Computed values

revPBE run on MoRuSi [P-62m] (remark: doubtful: the average over energy may be far from the value at the Fermi level itself, and can even change the other way) finished: density of states within about 0.2 eV of the Fermi level = 1.024 states/eV per atom
DFT (PBEsol) run on Au3InSn4 [P-3m1], -0.75% biaxial strain in the (11-20) plane finished: density of states within about 0.4 eV of the Fermi level = 0.411 states/eV per atom, energy relative to the unstrained cell = 0.593 meV/atom, mean in-plane stress, positive in tension = -0.518 GPa
SCAN run on BiTeCl, 2D slab, ε = +1.6% along the shortest lattice translation, zero transverse strain finished: energy relative to the unstrained cell = 0.889 meV/atom, uniaxial stress, positive in tension = 0.424 N/m
DFT-LDA run on ordered MoSe0.5S1.5, 2D slab, both in-plane lattice constants changed by +1.6% finished: mean distance to the nearest neighbour = 2.403 Å, height between the outermost atoms = 3.219 Å, shortest distance from Mo to its first shell of neighbours = 2.378 Å, longest distance from Mo to its first shell of neighbours = 2.509 Å
PET-OMat-S (machine-learned potential) run on TaNbMo2Co12 [P-6m2] finished: shear modulus (Hill average) = 114.8 GPa, Young's modulus (Hill average) = 294.8 GPa, elastic constant C11 = 394.4 GPa, elastic constant C12 = 173.0 GPa, elastic constant C13 = 122.2 GPa, elastic constant C33 = 420.3 GPa
DFT (PBEsol) run on NaSrNbBiO6 [F-43m] finished: volume = 14 Å³ per atom
DFT (PBE) run on Ba2OTe [P3m1], under 4.5 GPa pressure finished: lattice constant a = 4.379 Å, lattice constant c = 8.386 Å, density = 4.987 g/cm³, mean distance to the nearest neighbour = 2.713 Å, shortest distance from Te to its first shell of neighbours = 3.168 Å, longest distance from Te to its first shell of neighbours = 3.200 Å
r2SCAN meta-GGA run on SrCo2Re2O7 [R32] finished: largest spin moment on one atom = 2.460 μB
DFT (PBEsol) run on ScAlIn2O6 [R3] (remark: doubtful) finished: hole mass (harmonic mean over directions) = 2.434 m_e
DFT (PBEsol) run on ordered Si0.5Ge0.25Sn0.25 [P-4m2], +2% equibiaxial strain in (001) finished: volume = 25 Å³ per atom
PBE+D3(BJ) run on Sn2GeO2 [I-4m2] finished: formation energy = -0.5 eV per atom
DFT (PBE) run on MgZnW2O8 [P2], +3% equibiaxial strain in (001) (remark: without LO-TO splitting) finished: highest zone-center phonon frequency = 861 cm⁻¹
HSE06 hybrid DFT run on In4TeSe2S, 2D slab finished: computed smallest direct gap = 2.422 eV
r2SCAN meta-GGA run on RbSn2Sb3O12 [R-3] finished: volume = 17 Å³ per atom
PET-OMAD-S (machine-learned potential) run on W6PtAl [Pm-3], +1% biaxial strain in the (001) plane finished: energy relative to the unstrained cell = 5.622 meV/atom, mean in-plane stress, positive in tension = 5.755 GPa
DFT (PBE) run on Ba4Se3O [Pm-3m] finished: bulk modulus = 39 GPa
DFT (PBEsol) run on MoNiP2 [P-3m1], -0.8% equibiaxial strain in (0001) finished: density of states within about 0.2 eV of the Fermi level = 0.259 states/eV per atom, energy relative to the unstrained cell = 1.813 meV/atom, mean in-plane stress, positive in tension = -2.749 GPa
DFT-LDA run on CaCo2O4 [Cmcm] (remark: doubtful: it includes the strain energy of another functional's geometry) finished: formation energy = -1.9 eV per atom
DFT (PBEsol) run on SrPbSn2O6 [P4/mmm] (remark: doubtful) finished: hole mass (harmonic mean over directions) = 1.305 m_e
r2SCAN meta-GGA run on SnSi11 [C222], -1.6% equibiaxial strain in (001) finished: lattice constant a = 2.673 Å, lattice constant b = 6.747 Å, lattice constant c = 21.18 Å, density = 3.717 g/cm³, mean distance to the nearest neighbour = 2.477 Å, shortest distance from Sn to its first shell of neighbours = 2.673 Å
rigid-ion Morse (force field) run on MnZrO3 [R3c] (remark: without LO-TO splitting) finished: highest zone-center phonon frequency = 872 cm⁻¹
DFT (PBE) run on Zr6Fe7Ga16 [I4/mmm] finished: volume = 16 Å³ per atom
PBE+rVV10L run on MnTe [P63/mmc], +0.5% equibiaxial strain in (11-20) (remark: doubtful) finished: density of states within about 0.2 eV of the Fermi level = 0.346 states/eV per atom
DFT (PBE) run on Mg3CO [Cmme], at 4 GPa finished: computed band gap = 0.0 eV
HSE06@PBE run on Cd3ZnS2Se2 [Pm], +1.5% uniaxial strain along [010], other dimensions held finished: computed band gap = 1.4 eV
PET-OMAD-S+D3(BJ) (machine-learned potential) run on antiperovskite Ag3SI [Pm-3m] finished: formation energy = -0.1 eV per atom
DFT (PBEsol) run on InSb3Te6, sheet, on the lattice of BiSb3Te6 (remark: doubtful) finished: electron affinity = 4.9 eV
WC run on ZrS2, 2D slab, uniaxial strain ε_xx = +1.5%, x ∥ shortest lattice vector finished: computed band gap = 1.0 eV
PET-OMat-S (machine-learned potential) run on NbMo [Pm-3m] finished: shear modulus (Hill average) = 55.77 GPa, Young's modulus (Hill average) = 153.8 GPa, elastic constant C11 = 335.4 GPa, elastic constant C12 = 148.9 GPa, elastic constant C44 = 39.01 GPa, Poisson's ratio (Hill average) = 0.379
DFT (PBE) run on TiNiCuLi [P4mm] finished: volume = 14 Å³ per atom
DFT (PBE) run on Ti6BSi2 [P-62m], +1% equibiaxial strain in (0001) finished: computed band gap = 0.0 eV
DFT (PBE) run on MnFe2Si [R-3m] (remark: doubtful) finished: lattice constant a = 3.950 Å, lattice constant c = 9.697 Å, density = 7.404 g/cm³, mean distance to the nearest neighbour = 2.402 Å, shortest distance from Mn to its first shell of neighbours = 2.399 Å, longest distance from Mn to its first shell of neighbours = 2.428 Å